hP12-WB2 (space group P63/mmc) was studied in r²SCAN, where its mean linear thermal expansion (1000 K) equals 7.0 ppm/K and its mean linear thermal expansion (1300 K) equals 7.1 ppm/K.
Sc2TeS2 (space group Immm) was studied in r2SCAN+rVV10, where its mean linear thermal expansion (100 K) equals 4.5 ppm/K, its mean linear thermal expansion (200 K) equals 7.7 ppm/K, its mean linear thermal expansion (300 K) equals 8.7 ppm/K, its mean linear thermal expansion (400 K) equals 9.1 ppm/K, its mean linear thermal expansion (500 K) equals 9.3 ppm/K and its mean linear thermal expansion (700 K) equals 9.5 ppm/K.
Within r2SCAN+rVV10, ordered Mg0.75Hg0.25Te (space group P-43m) is found to have a mean linear thermal expansion (200 K) of 3.9 ppm/K, a mean linear thermal expansion (300 K) of 4.7 ppm/K, a mean linear thermal expansion (400 K) of 5.1 ppm/K, a mean linear thermal expansion (500 K) of 5.2 ppm/K, a mean linear thermal expansion (700 K) of 5.4 ppm/K and a mean linear thermal expansion (1000 K) of 5.4 ppm/K.